Relaxed structures from a DFT study of an α-In2Se3-type monolayer of In2S3; at +2% biaxial strain

They can include metastable forms, forms that only their symmetry keeps from distorting, and reference structures, such as a clean host or a free molecule. Many lattices were held, and may come from another functional.

A free-standing sheet (2 In and 3 S atoms), relaxed in r2SCAN+rVV10:
5
Lattice="3.4182 -1.9735 0 3.4182 1.9735 0 0 0 21" pbc="T T F"
S 5.582 0.011 7.539
In 1.013 -0.034 8.684
S 2.85 0.197 10.5
In 5.549 -0.07 12.316
S 0.958 -0.103 13.461

A free-standing sheet (2 In and 3 S atoms), relaxed in r2SCAN+rVV10 while held at one point of the path of reversal:
5
Lattice="3.4182 -1.9735 0 3.4182 1.9735 0 0 0 21" pbc="T T F"
S 5.582 0.011 7.544
In 1.012 -0.034 8.689
S 2.85 0.196 10.505
In 5.549 -0.071 12.321
S 0.958 -0.102 13.465

A free-standing sheet (2 In and 3 S atoms), relaxed in r2SCAN:
5
Lattice="3.4351 -1.9832 0 3.4351 1.9832 0 0 0 21" pbc="T T F"
S 5.635 0.038 7.531
In 1.039 -0.011 8.666
S 2.836 0.214 10.5
In 5.568 -0.101 12.334
S 0.953 -0.139 13.469

A free-standing sheet (2 In and 3 S atoms), relaxed in PBEsol:
5
Lattice="3.4104 -1.969 0 3.4104 1.969 0 0 0 21" pbc="T T F"
S 5.558 -0.004 7.554
In 0.999 -0.05 8.704
S 2.851 0.192 10.5
In 5.544 -0.053 12.296
S 0.963 -0.086 13.446

A free-standing sheet (2 In and 3 S atoms), relaxed in PBEsol while held at one point of the path of reversal:
5
Lattice="3.4104 -1.969 0 3.4104 1.969 0 0 0 21" pbc="T T F"
S 5.558 -0.004 7.558
In 0.998 -0.05 8.709
S 2.85 0.192 10.504
In 5.544 -0.053 12.301
S 0.964 -0.085 13.451
